First-principles data

compound	space group	case	functional	surface energy [J/m2]
(0001)-oriented Mg$_{4}$NiCu$_{2}$ surface	R$\bar{3}$m	14.0 Å thick layer	SevenNet-l3i5 (machine-learned potential)	0.66